Calculated properties

DFT-PBEsol run on LiInSb in P-3m1, #164 finished: shear modulus (Hill average) = 19.59 GPa, Young's modulus (Hill average) = 49.62 GPa, elastic constant C11 = 64.03 GPa, elastic constant C12 = 19.64 GPa, elastic constant C13 = 22.69 GPa, elastic constant C33 = 60.20 GPa
DFT-r2SCAN run on YAuLi in Cm finished: calculated band gap = 0.0 eV